DFT results

| crystal | symmetry | case | functional | remark | result |
|---|---|---|---|---|---|
| SnNi4Lu | F-43m | geometry optimized at the r²SCAN level | DFT-PBEsol | - | Sharvin conductance per unit area through the (001) plane 0.456 ×10¹⁵ S/m²; Sharvin conductance per unit area through the (110) plane 0.480 ×10¹⁵ S/m²; Sharvin conductance per unit area through the (111) plane 0.486 ×10¹⁵ S/m² |
| BO on tetragonal MoSi2(112) with Si termination | - | - | RPBE//rev-vdW-DF2 | the same calculation in rev-vdW-DF2 missed its lab check | formation energy relative to BH3(g), H2O(g) and H2(g) -1.16 eV |
| monoclinic HfO2 | P21/c | boron dopant on a hafnium site (B_Hf), charge +1, spin 1, about C1 symmetry, nucleus: O with 3 Hf at 2.11 to 2.24 Å and 1 O at 2.19 Å, 3.84 Å from the atom with the most spin | DFT-HSE06 | a lower, rearranged state exists | smallest-magnitude principal value of the ¹⁷O hyperfine tensor 32.7 MHz; ¹⁷O HFC principal value Aii (second largest in magnitude) 33.1 MHz; largest-magnitude principal value of the ¹⁷O hyperfine tensor -123 MHz; core correction A1c to the ¹⁷O Fermi-contact hyperfine coupling 44.9 MHz |
| the reaction SiCl2OC(CH3)(CHC(CH3)(O))* → acac* + SiCl2* on Co/Si-terminated CoSi(100) | - | acac: acetylacetonate | RPBE//rev-vdW-DF2 | not checked against measurements | ΔEr (each adsorbed species calculated separately) 0.70 eV |
| a-InGaZnO (In:Ga:Zn = 1:3:2) | - | O atom (of a hydroxyl; neighbours Ga at 1.88 Å (which has 4 O), Zn at 1.97 Å (4 O), Zn at 2.39 Å (5 O); H at 0.981 Å; 0.98 Å from the defect) at interstitial H (charge +1; as a hydroxyl; nearest metals Ga at 2.3 Å, Zn at 2.4 Å, Zn at 2.7 Å, Zn at 2.7 Å and Ga at 3.2 Å) | r2SCAN with half a core hole | such values missed their lab check; a learned potential made the glass | O K-edge NEXAFS onset shift referenced to the same atom without the defect 2.29 eV; change in oxygen K-edge X-ray absorption centroid energy from that of the same atom without the defect 1.16 eV |
| clean (110) surface of tungsten | - | Cl atom (bonded to Mo, and to 3 W of the surface; one of 2 alike) of intact adsorbed MoCl5, adsorbed at a surface density of 0.88 × 10¹⁴ per cm² | r2SCAN ΔSCF on r2SCAN+rVV10 geometries | not checked against measurements; may be in another magnetic state; at best metastable, as a reacted form is lower | chemical shift of the chlorine 2p3/2 binding energy relative to chlorine bonded to hydrogen in HCl vapour, corrected by adding the work function of the adsorbate-free surface -2.97 eV; Cl 2p3/2 XPS shift due to initial-state effects, relative to H-bound Cl in HCl vapor, after adding the work function of the surface without adsorbate 1.50 eV; Cl 2p3/2 BE shift due to final-state effects, referenced to Cl bound to H in HCl vapor (WF of the adsorbate-free surface added to the BE) -4.47 eV |
| Al(111) surface carrying 3.6 adsorbed bromine atoms per nm², with no termination before adsorption | - | removal of one surface atom as AlBr3(g), A = 0.83 nm² per surface cell | RPBE//r2SCAN+rVV10 | not checked against measurements; an upper bound | minimum removal energy over the sites sampled, any ligands coming from the surface 0.50 eV |
| rutile GeO2 | - | vacant germanium site (Va_Ge), charge 0, spin 1, about Cs symmetry, nucleus: Ge with 6 O at 1.78 to 2.13 Å, 2.83 Å from the atom with the most spin | DFT-HSE06 | a lower, rearranged state exists; the state is in doubt; the ground state is unsure; the sign means little, as η is near 1 | ⁷³Ge NQCC (eQV_zz/h) 20.1 MHz; η_EFG 0.97 |
| reduced-density amorphous InGaZnO4 (ρ = 5.24 g cm⁻³) | - | O atom (bonded to 1 In, 1 Ga and 1 Zn; 2.99 Å from the defect) at interstitial H (charge -1; as a hydroxyl; nearest metals Zn at 2.4 Å, Zn at 2.4 Å, Ga at 2.6 Å, In at 2.9 Å and In at 3.5 Å) | HSE06 on r2SCAN geometries | such values missed their lab check; a learned potential made the glass; it may ionize in a larger cell; metals trap two of the electrons, and in HSE06 such forms are almost never as stable as charge +1 | ¹⁷O quadrupolar coupling constant C_Q 4.49 MHz |
| hydrogenated amorphous carbon (a-C:H) with 36% H (modelled as C96H54) | - | one HF molecule, at one cell's lowest site, centred 2.1 Å from the nearest atom of the undisturbed glass, closest contact H to C 1.97 Å | PBE0-D3(BJ) on r2SCAN+rVV10 geometries | not checked against measurements; the glass is a bond-switching model | E_sol (vs. free gas, < 0 if bound) -0.40 eV |
| free-standing (011) slab of polar orthorhombic (Pca21) Hf0.5Zr0.5O2 with 8 cation layers | - | polar axis c, Hf and Zr in alternate planes, at -1.5% biaxial strain, bare, faces named by its polarization as cut | r2SCAN+rVV10 | not checked against measurements; the film left that phase as it relaxed, and what it became depends on the search | surface excess stress per side of the slab, parallel to the 5.17 Å cell axis (negative if compressive) -3.53 N/m; excess stress per surface transverse to the 5.17 Å cell edge (positive values tensile) 10.66 N/m; absolute in-plane excess shear stress per surface parallel to the 5.17 Å cell edge 0.22 N/m |
| Si(110) surface with each topmost Si atom bonded to one H atom | - | etch step (*Si)(*SiH)SiF2 + H2O(g) → (*SiH)SiF2(OH) + *SiH (H2O breaking the Si-Si back bond; once the site has reacted with 1 HF), 1.25 nm² slab model | r2SCAN+rVV10 | - | change in outward dipole moment per cell from the initial surface to the transition state 0.16 e Å; net charge on the reacting O atom at the transition state from Hirshfeld population analysis -0.12 e; net charge on the reacting H atom at the transition state from Hirshfeld population analysis 0.11 e; Δμ⊥ per cell (initial surface → adsorbed products, outward positive) -0.20 e Å |